DFT results

Compound  Space group  Functional  Calculated E_g^SOC [eV]
TiU2Tl2Se6  C2/m  r2SCAN+rVV10  0.00
URb2Cs3O6  C2/m  r2SCAN  0.00